Computed values

crystal, system, functional, remark, result
pristine (0001) facet of α-phase Al2O3, "surface Al atom (bonded to 5 O; 1.7 Å below the adsorbate-free surface's top heavy atom) beside the adsorbed product of the step WF5* → WF4* + F* (earlier: WF6 dissociates at its bond to F), coverage 0.73 per nm²", r²SCAN ΔSCF on r²SCAN+rVV10 geometries, "its lab check passed, but had no case like this; its calibration, in a metal, may not carry over; the product may have lower forms", binding energy Eb of the aluminum 2p3/2 level with respect to the vacuum level of the surface without adsorbates (calibrated to one measured line) 79.55 eV
bare Al(111), "surface Al atom (bonded to 8 Al, and to O of the adsorbate; 0.2 Å above the adsorbate-free surface's top heavy atom) beside intact adsorbed HCOOH, coverage 0.91 per nm²", PBEsol ΔSCF on r²SCAN+rVV10 geometries, "its lab check passed, but had no case like this", BE(Al 2p3/2) relative to the Fermi edge with single-line experimental calibration 73.11 eV; Al 2p3/2 BE shift from the substrate signal 0.46 eV